Compound & Space group & Theory & Result \\
\hline
intermetallic La5RhAg2 & Pnma & DFT-r2SCAN & average partial charge on lanthanum by Bader partitioning 1.02 e; average partial charge on rhodium by Bader partitioning -1.96 e; average partial charge on silver by Bader partitioning -1.58 e \\
radium chromium fluoride (RaCrF6) & C2/m & r²SCAN+U & average partial charge on radium by Bader partitioning 1.82 e; average partial charge on chromium by Bader partitioning 2.33 e; average partial charge on fluorine by Bader partitioning -0.69 e \\
K2PdI2Br2 & Pmm2 & r²SCAN+rVV10 & average partial charge on potassium by Bader partitioning 0.84 e; average partial charge on palladium by Bader partitioning 0.29 e; average partial charge on iodine by Bader partitioning -0.40 e; average partial charge on bromine by Bader partitioning -0.58 e \\
intermetallic SrPdPtSn2 & P4/nmm & DFT-r2SCAN & average partial charge on strontium by Bader partitioning 1.44 e; average partial charge on palladium by Bader partitioning -0.99 e; average partial charge on platinum by Bader partitioning -1.06 e; average partial charge on tin by Bader partitioning 0.31 e \\
Y2Pd4AuGe3 & P-4m2 & DFT-r2SCAN & average partial charge on yttrium by Bader partitioning 1.82 e; average partial charge on palladium by Bader partitioning -0.72 e; average partial charge on gold by Bader partitioning -0.63 e; average partial charge on germanium by Bader partitioning -0.04 e \\
ScZrRuGa & P4mm & DFT-r2SCAN & average partial charge on scandium by Bader partitioning 1.49 e; average partial charge on zirconium by Bader partitioning 1.38 e; average partial charge on ruthenium by Bader partitioning -1.71 e; average partial charge on gallium by Bader partitioning -1.16 e \\
KCoOsP2 & I-4m2 & DFT-r2SCAN & average partial charge on potassium by Bader partitioning 0.80 e; average partial charge on cobalt by Bader partitioning 0.22 e; average partial charge on osmium by Bader partitioning -0.16 e; average partial charge on phosphorus by Bader partitioning -0.43 e \\
F8 Sb2 Zn1 & C2/m & r²SCAN+rVV10 & average partial charge on zinc by Bader partitioning 1.55 e; average partial charge on antimony by Bader partitioning 2.27 e; average partial charge on fluorine by Bader partitioning -0.76 e \\
monoclinic yttrium sesquioxide & - & DFT-r2SCAN & average partial charge on yttrium by Bader partitioning 2.20 e; average partial charge on oxygen by Bader partitioning -1.47 e \\
lanthanum palladium phosphide (LaPd7P2) & I4/mmm & DFT-r2SCAN & average partial charge on lanthanum by Bader partitioning 1.48 e; average partial charge on palladium by Bader partitioning -0.20 e; average partial charge on phosphorus by Bader partitioning -0.03 e \\
intermetallic La2PtZn3Ga4 & P-4m2 & DFT-r2SCAN & average partial charge on lanthanum by Bader partitioning 1.52 e; average partial charge on platinum by Bader partitioning -1.32 e; average partial charge on zinc by Bader partitioning -0.27 e; average partial charge on gallium by Bader partitioning -0.22 e \\
chromium protactinium oxide (CrPa4O10) & P-1 & DFT-r2SCAN & average partial charge on chromium by Bader partitioning 1.53 e; average partial charge on protactinium by Bader partitioning 2.85 e; average partial charge on oxygen by Bader partitioning -1.29 e \\
ZrPd9Au2 & P4/mmm & DFT-r2SCAN & average partial charge on zirconium by Bader partitioning 1.84 e; average partial charge on palladium by Bader partitioning -0.17 e; average partial charge on gold by Bader partitioning -0.17 e \\
Mn5Rh6Sb & Immm & DFT-r2SCAN & average partial charge on manganese by Bader partitioning 0.83 e; average partial charge on rhodium by Bader partitioning -0.78 e; average partial charge on antimony by Bader partitioning 0.53 e \\
Cs2IrO2F4 & C2/m & DFT-r2SCAN & average partial charge on cesium by Bader partitioning 0.93 e; average partial charge on iridium by Bader partitioning 2.41 e; average partial charge on oxygen by Bader partitioning -0.80 e; average partial charge on fluorine by Bader partitioning -0.67 e \\
terbium iron boride (TbFe2B2) & I4/mmm & DFT-r2SCAN & average partial charge on terbium by Bader partitioning 1.64 e; average partial charge on iron by Bader partitioning 0.14 e; average partial charge on boron by Bader partitioning -0.96 e \\